Simulation summary

[r2SCAN molecular dynamics] initially bare Mo(110), then modified (added H: 7.2 per nm²), recoil ejection of H from the surface, kick along the outward normal to the H atom, which has 3 H-Mo bonds to the surface and is outermost, 0.84 nm² cell at 0 K, one trajectory after a recoil of 3.318 eV: H height change z(2.19 fs) − z(0) = 0.54 angstrom, H height change z(4.73 fs) − z(0) = 1.07 angstrom, H height change z(7.45 fs) − z(0) = 1.50 angstrom, H height change z(12.22 fs) − z(0) = 2.02 angstrom, H height change z(19.29 fs) − z(0) = 2.52 angstrom